Computed values

Task: estimate the PBE0 result for a neutral As-site vacancy (site 2 of 3) in In5PAs3Sb in #8 (cell size N_atoms = 30) (remark: doubtful).
Answer: net μ_spin per cell 1 Bohr magnetons

Task: estimate the DFT (LDA) result for the (10-10) surface of CuSe in P63/mmc (13.4 Å film) (remark: doubtful: it includes the strain energy of another functional's geometry).
Answer: γ_surf 0.8 J m⁻²

Task: estimate the PBEsol+D3 result for a free-standing 2D crystal of SnSSe in #12 (number of layers: 1) (remark: doubtful).
Answer: CBM effective mass 0.32 m_e

Q: What does DFT (r2SCAN) give for neutral Pb on the Al site in Pb2AlNbO6 in #123 (cell size N_atoms = 40) (remark: doubtful)?
A: The net μ_spin per cell is 0.105 Bohr magnetons and the largest local magnetic moment (spin contribution) is 0.026 Bohr magnetons.

Q: What does GFN1-xTB (tight binding) give for neutral Ti on the Pt site (next to 3 S and 3 Se) in TiPt2S2Se4 in #156 (cell size N_atoms = 36)?
A: The density of states within about 0.4 eV of the Fermi energy is 0.832 states/eV per atom.

Q: What does DFT (PBE) give for a neutral S-site vacancy (site 3 of 5) in a sheet of Sc4SeS5 (30 atoms per supercell, pure elements as reference)?
A: The formation energy E_f is 2.4 eV.

Task: estimate the PET-MAD-S 1.6 (machine-learned potential) result for a K2PtF6(10-10) slab in #164 (20.4 Å thick).
Answer: γ_surf 0.3 J m⁻²

Q: What does DFT (PBEsol) give for In4PSb3 in #38?
A: The volume is 32 Å³ per atom.